{"formula": "cubic potassium hexafluoromanganate(IV)", "case": "cell parameters taken from Rb2MnF6", "xc": "rVV10+U", "total magnetic moment per atom [μB/atom]": 0.33}
{"formula": "NbW3S7Se", "sg": "P3m1", "case": "+0.8% strain applied along the [11-20] axis", "xc": "optB88-vdW", "D(E) averaged from about 0.4 eV below to about 0.4 eV above EF [states/eV per atom]": 0.204}
{"formula": "Cd4Zn2S3Se3", "sg": "P3m1", "xc": "DFT (LDA)", "remark": "doubtful: it includes the strain energy of another functional's geometry", "formation energy [eV atom⁻¹]": -0.61}
{"formula": "Zr2SSe3", "case": "sheet", "xc": "DFT-PBE", "ionization potential (IP) [eV]": 5.74}
{"formula": "FeNiCl4", "sg": "C2/m", "case": "-1.6% strain applied along the [010] axis", "xc": "rev-vdW-DF2", "largest single-site spin moment (m_max) [Bohr magnetons]": 3.538, "total energy per atom referenced to zero strain [meV atom⁻¹]": 1.357, "σ_uniaxial (tensile > 0) [GPa]": -1.157}
{"formula": "YInN2", "sg": "P4/nmm", "case": "biaxial ε∥ = -0.75%, (001) plane", "xc": "DFT-PBE", "remark": "without LO-TO splitting", "highest phonon wavenumber at q = 0 (without LO–TO splitting) [cm^-1]": 567}
{"formula": "Ti3Sn", "sg": "Pm-3m", "case": "-1.5% uniaxial strain along [001]", "xc": "SevenNet-l3i5 (machine-learned potential)", "wavenumber of the lowest-lying optical phonon at the Brillouin zone centre (negative if imaginary) [cm^-1]": 98.77}
{"formula": "RhCo2", "sg": "P-3m1", "xc": "DFT-PBE", "total magnetic moment per atom [μB/atom]": 1.17}